PBEsol + Boltzmann transport with a constant relaxation time gives ZrCuGeAs in P4/nmm (r2SCAN structure) (remark: the same calculation in r2SCAN missed its lab check on Hall coefficients for a constant mean free path; a component's sign depends on the scattering that is assumed; so anisotropic that a polycrystal's value can lie far from the mean) a 295 K ordinary Hall coeff. (low field, B along a, − for electrons, + for holes) of -12.6 ×10⁻¹⁰ m³/C, an ordinary Hall coefficient R0 in the low-field limit (T = 295 K, H ∥ c, negative for electrons) of 2.03 ×10⁻¹⁰ m³/C and an orientation-averaged normal Hall coefficient at 295 K (low field, negative for n-type conduction) of -7.70 ×10⁻¹⁰ m³/C.
transition-state theory on HSE06-D3(BJ)//r2SCAN+rVV10 predicts that MoOCl4 adsorbed on a full inhibitor layer of bis(dimethylamino)dimethylsilane (bound by SiMe2(NMe2)2 + H* → SiC4H12N* + C2H7N; 1.8 per nm²), less one molecule per cell, on amorphous Al2O3 with 7.2 OH per nm² (1.11 nm² cell) (remark: not checked against measurements; one patch of a glass that a learned potential made; the slab has a lower form; with estimated vibrations) has an Arrhenius activation energy Ea,des for desorption of the intact molecule, T = 400 °C of 1.29 eV, a log10 k_des (k_des in s⁻¹) for desorption of the intact molecule at 250 °C of 5.2, a log10 k_des (k_des in s⁻¹) for desorption of the intact molecule at 400 °C of 8.0 and a log10 k_des (k_des in s⁻¹) for desorption of the intact molecule at 550 °C of 9.7.